Computed values

Q: What does r2SCAN ΔSCF give for an Al(Hf)-Al(Hf) pair in monoclinic HfO₂ (P2₁/c) (charge 0, atom: Al with 6 O at 1.83 to 2.20 Å, part of the defect) (remark: such values missed their lab check, which had only other elements)?
A: The core-level Al 2p binding-energy shift (relative to Al on Hf's site at charge -1) is -0.44 eV, the initial-state part of the Al 2p shift (relative to Al on Hf's site at charge -1) is -0.50 eV and the final-state (screening) part of the Al 2p shift (relative to Al on Hf's site at charge -1) is 0.06 eV.

Q: What does HSE06 on r2SCAN geometries give for an O atom (neighbours Zn at 1.90 Å (which has 4 O), Zn at 1.96 Å (4 O), Zn at 1.98 Å (4 O), Zn at 2.05 Å (5 O); 2.6 Å from the defect) at interstitial H (charge -1; as H on metal; nearest metals Zn at 1.6 Å, Zn at 1.7 Å, Zn at 2.5 Å, Zn at 2.9 Å and Zn at 3.1 Å) in amorphous InGaZnO4 of low density (5.53 g/cm³) (remark: such values missed their lab check; a learned potential made the glass; usually not the lowest form at this charge; includes a lasting rearrangement of the glass)?
A: The quadrupole coupling C_Q of ¹⁷O is 2.46 MHz and the field-gradient asymmetry η is 0.43.

Task: estimate the HSE06 result for a N(O)-Mg(Si) pair in low quartz (SiO₂) (charge 0, spin 1/2, about C1 symmetry, nucleus: Si with 3 O at 1.59 to 1.62 Å and 1 N at 1.79 Å, 1.79 Å from the atom with the most spin) (remark: the isotropic part lacks core polarization).
Answer: isotropic ²⁹Si hyperfine coupling a 33.1 MHz and axial ²⁹Si hyperfine coupling b (A∥ = a + 2b) -1.34 MHz

Q: What does rev-vdW-DF2//r2SCAN+rVV10 give for the reaction ZrH3* + F* + H2(g) → ZrH4* + HF(g) at a top Zr atom (originally bonded to 6 F) on β-ZrF4(100) (1.54 nm² cell) (remark: not checked against measurements)?
A: The reaction energy of the ligand's uptake is 2.17 eV.

Task: estimate the optB88-vdW//r2SCAN+rVV10 result for (1-ethyl-1,4-cyclohexadiene)(ethylbenzene)ruthenium adsorbed on a full inhibitor layer of butylphosphonic acid (bound by BuPO3H2 → PC4H10O3* + ½ H2; 5.7 per nm²), less one molecule per cell, on clean Ru(0001) (1.57 nm² surface unit cell) (remark: not checked against measurements; the reference layer relaxed to a lower form).
Answer: molecular adsorption energy (negative if bound) -1.01 eV

Task: estimate the PBEsol on HSE06 geometries result for the point defect Crᵢ in Si (charge +1, spin 5/2, about Td symmetry, nucleus: Cr with 10 Si at 2.47 to 2.76 Å, part of the defect and with the most spin) (remark: not checked against measurements).
Answer: quadrupole coupling eQVzz/h of ⁵³Cr 0.00 MHz

Task: estimate the transition-state theory on r2SCAN+rVV10 result for the reaction [C5H7O2]* + HfCp2Me2 → Me* + [C5H7O2]Hf(C5H5)2Me (HfCp2Me2 = bis(cyclopentadienyl)dimethylhafnium) at a full inhibitor layer of acetylacetone (enol) (bound by Hacac + NH2* → C5H7O2* + NH3; 3.4 per nm²) on amorphous Si₃N₄ film surface with NH₂ and NH site densities of 4.3 and 4.3 nm⁻², respectively (1.16 nm² supercell, gas pressure 10 Pa) (remark: not checked against measurements; from a constrained structure, not a true saddle; its edge-sharing tetrahedra may be unusually reactive; one patch of a glass that a learned potential made; the final products' energy is unknown; the slab has a lower form; with estimated vibrations).
Answer: log10 of the net rate per site in s⁻¹, ignoring competing reactions (150 °C) -55.9, log10 of the net rate per site in s⁻¹, ignoring competing reactions (250 °C) -45.8 and log10 of the net rate per site in s⁻¹, ignoring competing reactions (350 °C) -38.9

Task: estimate the r2SCAN+rVV10 result for a free-standing (101) film of 8 cation layers cut from tetragonal (P42/nmc) ZrO2 (indexed on a 3.6 × 3.6 × 5.2 Å cell, in-plane lattice relaxed, with areas as cut, bare) (remark: not checked against measurements).
Answer: effective coordination number in cation layer 1 (counted from the surface, mean of both faces) 6.4, effective coordination number in cation layer 2 (counted from the surface, mean of both faces) 7.1, effective coordination number in cation layer 3 (counted from the surface, mean of both faces) 6.9 and effective coordination number in cation layer 4 (counted from the surface, mean of both faces) 6.8

Task: estimate the optB88-vdW//rev-vdW-DF2 result for the decomposition SiH₃CH₂CHCH₂* → SiH₂CH₂CHCH₂* + H* over Si-terminated IrSi(011), indexed with b < a < c (remark: the same calculation in rev-vdW-DF2 missed its lab check; it probably has a faster way to split).
Answer: energy of the transition state relative to the gas-phase reactant -0.79 eV

Task: estimate the r2SCAN+rVV10 result for a surface Cu atom (bonded to 9 Cu, and to Zn of the adsorbate; level with the adsorbate-free surface's top heavy atom; one of 3 alike) beside reacted ZnEt2 (split into C2H5Zn (on Cu) and C2H5 (on Cu)) on bare Cu(111) (coverage 0.67 per nm²) (remark: other products may be lower).
Answer: shortest bond length Cu-Cu 2.49 Å, longest bond length Cu-Cu 2.53 Å and bond length Cu-Zn (to the adsorbate) 2.48 Å

Task: estimate the rev-vdW-DF2 result for subsurface interstitial H under the Si-terminated MnP-type RhSi(011) surface (axes b < a < c, 1.3 H atoms/nm², most stable site 2.15 to 4.3 Å deep).
Answer: largest displacement of a host atom 0.14 Å and strain energy of the host lattice 0.14 eV

Task: estimate the rev-vdW-DF2 result for the reaction SiCl2* → SiCl* + Cl* on Mo(111) (remark: this method missed its lab check; further bonds break past the saddle).
Answer: activation barrier from the adsorbed reactant 0.07 eV and energy of the transition state relative to the gas-phase reactant -3.36 eV

Task: estimate the r2SCAN+rVV10 result for SiCl₄ on bare TiN(111) (Ti termination) (intact molecule, surface coverage 1.08 nm^-2) (remark: the slab's magnetism is unchecked; the slab's magnetism is probably much exaggerated; at best metastable, as a reacted form is lower in r2SCAN+rVV10).
Answer: shortest bond from adsorbate Cl to surface Ti 2.61 Å and largest change in Si-Cl bond length on adsorption 0.049 Å

Q: What does HSE06 ΔSCF on r2SCAN+rVV10 geometries give for a surface Al atom (bonded to 3 N, and to C of the adsorbate; 0.1 Å above the adsorbate-free surface's top heavy atom; one of 2 alike) beside reacted InMe3 (split into CH3In (on N) and 2 × CH3 (on Al)) on clean AlN(101̄0) surface (1.08 nm⁻² coverage) (remark: its lab check passed, but had no case like this; other products may be lower)?
A: The core-level Al 2p3/2 binding-energy shift (relative to the substrate's own line) is 0.03 eV.

Q: What does LDA give for Y-doped rutile TiO₂ with 1 Y replacing Ti and 1 interstitial Li per 8 formula units (most stable configuration found, fully relaxed cell, P1 symmetry, parent rutile axes a ≤ b, monodomain response at 0 K and fixed strain) (remark: the same calculation in r2SCAN+rVV10 missed its lab check; the cell is polar, so this may be a frozen ferroelectric's response; undoped rutile TiO2 comes out much too soft)?
A: The mean static permittivity is 57.4, the static permittivity along a is 41.7, the static permittivity along b is 52.7 and the static permittivity along c is 77.7.

Q: What does r2SCAN+rVV10 give for 2-atom Pt nucleus on a W(110) substrate (lowest-energy isomer identified, without surface reaction) (remark: this method missed its lab check)?
A: The binding energy per atom against isolated adatoms (positive if bound) is 0.04 eV, the energy to detach one atom as an isolated adatom is 0.07 eV, the energy per atom relative to the bulk metal is -0.81 eV and the binding energy per atom against free atoms (positive if bound) is 6.92 eV.

Q: What does DD-RSH-CAM give for the point defect Nᵢ in MgO (remark: a lower state may be missing; this method missed its lab check on levels)?
A: The zero phonon line (electron capture at charge +1) is 4.73 eV, the relaxation energy (electron capture at charge +1) is 1.62 eV, the mean phonon energy (electron capture at charge +1) is 144 meV, the lower bound on the Huang Rhys factor (electron capture at charge +1) is 11.2, the classical barrier to nonradiative capture (electron capture at charge +1) is 1.50 eV and the emission peak if radiative (electron capture at charge +1) is 3.12 eV.

Task: estimate the LAK on r2SCAN geometries result for an O atom (bonded to 1 In and 2 Ga at 1.81 to 2.31 Å) in amorphous In-Ga-Zn-O (In:Ga:Zn = 1:3:2) (defect-free, melt-quenched sample 4) (remark: such values missed their lab check; a learned potential made the glass; the sign means little, as η is near 1).
Answer: quadrupole coupling C_Q of ¹⁷O -4.74 MHz

Q: What does r2SCAN give for a Ga atom (bonded to 5 O at 1.85 to 2.04 Å) (the higher in coupling of 2 such) in amorphous In-Ga-Zn-O (In:Ga:Zn = 1:2:1) (defect-free, melt-quenched sample 2) (remark: such values missed their lab check; a learned potential made the glass)?
A: The quadrupole coupling C_Q of ⁷¹Ga is 13.2 MHz and the field-gradient asymmetry η is 0.32.

Q: What does ωB97M-V/SMD//B3LYP-D4 give for the aqueous oxidation of the Si-Si bond of SiH(GeH3)2-SiH3 (a cluster model of SiGe) by HO2⁻ (+3 explicit H₂O, c(etchant) = 1 mol/L, stepwise oxidation, alternative to the most favorable path found) (remark: this method missed its lab check)?
A: The Gibbs energy barrier at 25 °C (largest rise from the reactants or any minimum reached first) is 59.2 kJ/mol.

Task: estimate the rev-vdW-DF2 result for the reaction cyclo[C(CH3)CH2CH2CH2CH]* → cyclo[C(CH3)CH2CH2CHCH]* + H* on Pt(111) (remark: this method missed its lab check).
Answer: activation barrier from the adsorbed reactant 0.67 eV and energy of the transition state relative to the gas-phase reactant -0.91 eV

Q: What does ωB97M-V//ωB97X-D3(BJ) give for the appearance of Br⁺ from gaseous SiH₂ClBr under electron impact (co-products: SiH₂Cl + 2 e⁻) (remark: not checked against measurements)?
A: The thermochemical threshold energy at 0 K is 15.67 eV.

Q: What does r2SCAN-D4//ωB97X-D3(BJ) give for the gas-phase dissociative electron attachment e⁻ + AlMe2(SH) → AlMe2 + SH⁻ (remark: not checked against measurements)?
A: The thermochemical threshold energy at 0 K is 1.87 eV.

Q: What does HSE06-D3(BJ)//r2SCAN+rVV10 give for the ligand transfer F* + AlCl(CH3)2 → Cl* + AlF(CH3)2, which hands Cl to a top Ca atom (originally bonded to 7 F) on (111) CaF₂ surface (surface unit cell of 1.52 nm²) (remark: r2SCAN+rVV10 missed its lab check on barriers; a higher saddle may lie on the way; a lower path may exist)?
A: The activation barrier (from the adsorbed state) is 0.93 eV, the transition-state energy (relative to the separated reactants) is -0.99 eV, the reverse barrier (from the adsorbed products) is 1.41 eV and the overall barrier (largest rise from any state to a later one, desorption included) is 1.93 eV.